Compound & Space group & Case & Theory & Result \\
\hline
CoNiZnGe & I-4m2 & - & HSE06 & cell volume per atom 11.6 Å3/atom \\
LaScIn2O6 & R-3 & -0.8% uniaxial strain along [11-20] & PBEsol & static dielectric constant κ 16.2 \\
MgHfSiO5 & Cc & - & r2SCAN+D3(BJ)-ATM & static dielectric constant κ 10.7 \\
Hf2AlN & R-3m & - & LDA & DOS within ~0.2 eV of EF 0.332 states/eV per atom; ⟨vF⟩ 5.120 10⁵ m/s \\